First-principles data

| formula | space group | system | theory | result |
|---|---|---|---|---|
| GdAu | Cmcm | (110) surface, ending in Au over Gd | DFT-r2SCAN | outer atoms move out from slab middle (Au) -0.20 Å |
| (100)-oriented CaMg$_2$Ga surface | #63 | terminated by CaMg$_2$Ga over CaMg$_2$Ga | DFT-r2SCAN | outer atoms move out from slab middle (Ga) -0.09 Å; outer atoms move out from slab middle (Mg) -0.12 Å; outer atoms move out from slab middle (Ca) -0.07 Å |
| BaMg2Si2O7 | C2/c | (110) surface, ending in half a plane of O over O | DFT-r2SCAN | outer atoms move out from slab middle (O) -0.11 Å |
| (11$\bar{2}$0)-oriented rhombohedral LaFeO$_3$ surface | - | terminated by 2 O over O | r2SCAN+U | outer atoms move out from slab middle (O) -0.26 Å |
| K8Na3Tl13 | R-3m | (10-11) surface, ending in half a plane of Na over 2 K | DFT-r2SCAN | outer atoms move out from slab middle (Na) 0.09 Å |
| (131)-oriented NdCuGe$_2$ surface | #63 | terminated by Cu over Ge | DFT-r2SCAN | outer atoms move out from slab middle (Cu) -0.38 Å |
| (001)-oriented L10 PtZn surface | - | terminated by half a layer of Zn over Pt | DFT-r2SCAN | outer atoms move out from slab middle (Zn) -0.32 Å |
| (10$\bar{1}$0)-oriented Ba$_6$Y$_2$Ti$_4$O$_{17}$ surface | #194 | terminated by 2 O (out of Ba$_4$Ti$_4$O$_6$) over 2 O, Ba$_4$Ti$_4$O$_4$ (out of Ba$_4$Ti$_4$O$_6$) and 8 O | DFT-r2SCAN | outer atoms move out from slab middle (O) -0.47 Å |
| (100)-oriented HoCrB$_4$ surface | #55 | terminated by B (out of HoCrB$_2$) over B, HoCrB (out of HoCrB$_2$) and B | DFT-r2SCAN | outer atoms move out from slab middle (B) -0.30 Å |
| SrCa2V2O8 | R-3 | (01-12) surface, ending in O over Ca | DFT-r2SCAN | outer atoms move out from slab middle (O) 0.18 Å |
| (110)-oriented PaC$_2$ surface | #139 | terminated by PaC$_2$ over PaC$_2$ | DFT-r2SCAN | outer atoms move out from slab middle (C) 0.02 Å; outer atoms move out from slab middle (Pa) -0.14 Å |
| (11$\bar{2}$2)-oriented Zr$_5$Sn$_3$S surface | #193 | terminated by Sn over 2 Zr | DFT-r2SCAN | outer atoms move out from slab middle (Sn) -0.09 Å |
| (10$\bar{1}$1)-oriented O3-NaFeO$_2$ surface | - | terminated by half a layer of Na over O | r2SCAN+U | outer atoms move out from slab middle (Na) 0.06 Å |
| (100)-oriented Mo$_2$Si surface | #140 | terminated by Mo over Si | DFT-r2SCAN | outer atoms move out from slab middle (Mo) -0.23 Å |
| (001)-oriented CaWO$_4$ surface | #88 | terminated by 2 O over CaW | DFT-r2SCAN | outer atoms move out from slab middle (O) -0.05 Å |
| La2AuSn2 | C2/m | (010) surface, ending in La2AuSn2 over La2AuSn2 | DFT-r2SCAN | outer atoms move out from slab middle (La) -0.14 Å; outer atoms move out from slab middle (Au) -0.17 Å |
| (102)-oriented DyBi$_2$O$_4$Br surface | #123 | terminated by O over O and Bi | DFT-r2SCAN | outer atoms move out from slab middle (O) -0.27 Å |
| Cu2MnSn | Fm-3m | (110) surface, ending in Cu2MnSn over Cu2MnSn | DFT-r2SCAN | outer atoms move out from slab middle (Cu) -0.07 Å; outer atoms move out from slab middle (Mn) 0.02 Å; outer atoms move out from slab middle (Sn) 0.25 Å |
| (0001)-oriented LaZrNi$_2$Ge$_2$ surface | #164 | terminated by half a layer of La over Ge | DFT-r2SCAN | outer atoms move out from slab middle (La) -0.29 Å |
| (111)-oriented RhIn$_3$ surface | #136 | terminated by half a layer of In over In | DFT-r2SCAN | outer atoms move out from slab middle (In) 0.05 Å |
| (110)-oriented Ag$_3$NbSe$_2$S$_2$ surface | #35 | terminated by half a layer of Ag over Se | r2SCAN+rVV10 | outer atoms move out from slab middle (Ag) -0.20 Å |
| (110)-oriented Ca$_5$Te$_3$O$_{14}$ surface | #64 | terminated by Ca over half a layer of Ca$_2$O$_2$ and O | DFT-r2SCAN | outer atoms move out from slab middle (Ca) -0.40 Å |
| (001)-oriented inverse spinel MgFe$_2$O$_4$ surface | #74 | terminated by half a layer of Fe$_2$O$_4$ over Fe | r2SCAN+U | outer atoms move out from slab middle (Fe) -0.57 Å; outer atoms move out from slab middle (O) 0.16 Å |
| (100)-oriented BaSi2-type SrGe$_2$ surface | - | terminated by Sr over Ge | DFT-r2SCAN | outer atoms move out from slab middle (Sr) -0.25 Å |